Calculations on a Ga atom (bonded to 4 O at 1.82 to 1.86 Å) in amorphous phase of InGaZnO$_{4}$ (3 K/ps quench) (pristine, quenched model 3) with LAK on r²SCAN geometries (remark: such values missed their lab check; a learned potential made the glass) yield a ⁷¹Ga NMR quadrupolar coupling parameter C_Q of 11.7 MHz.